Simulation summary

PBEsol gives Fe2PtPd (Cmmm, #65) (at 2 GPa) a DOS near EF (about ±0.2 eV) of 0.635 states/eV per atom, a mean carrier speed at the Fermi energy of 4.435 10⁵ m/s, an electron spin polarization in an energy window around EF of -43.52 % and a largest atomic spin magnetic moment of 2.828 μB.

PBEsol predicts that Sc2BiAlO6 (R3) has a hole effective mass (harmonic mean over directions) of 8.023 m_0.

LDA gives anatase-type stannic oxide a lowest zone-center optical phonon frequency (negative if imaginary) of 149.3 cm⁻¹.

r2SCAN predicts that CaCdZnSe3 (P3m1, #156) has a volume per atom of 29 A^3/atom.

GFN1-xTB (tight binding) gives Mo4Se5S3 (Cm, #8) (remark: doubtful) an average electron effective mass of 0.92 m_0.

PBE gives PtCo2Ni (P3m1) a magnetic moment of 1.1 Bohr magnetons per atom.

PBE gives Co4TiZrSi4 (C2/m, #12) a DOS near EF (about ±0.2 eV) of 0.510 states/eV per atom.

LDA predicts that Zn3S2Te (P3m1, #156) (+1% biaxial strain in the (0001) plane) has a calculated band gap Eg of 0.3 eV.